compound; space group; case; method; remark; specific surface energy [J/m^2]
Ti2TcAl(1 0 3) surface; P4/mmm, #123; -; r2SCAN; -; 2.40
CaAlCrO4(0 0 1) surface; Pnma, #62; -; r2SCAN; -; 1.48
Pt3InN(3 1 0) surface; Pm-3m, #221; -; r2SCAN; perhaps lowered by a distortion; 0.31
Hg2SiTe4(1 0 1) surface; I-4, #82; -; r²SCAN+rVV10; may be polar; 0.42
TaNiB2; Cmcm; (131) surface; r2SCAN; -; 2.63
CaTh2Ge2(1 0 0) surface; P4/mbm, #127; alternative termination; r2SCAN; -; 1.06
Ti3W2Si3O(0001) surface; P63/mcm, #193; -; r2SCAN; -; 2.27
Pt3AgSn4(30-31) surface; P63/mmc, #194; -; r2SCAN; -; 1.07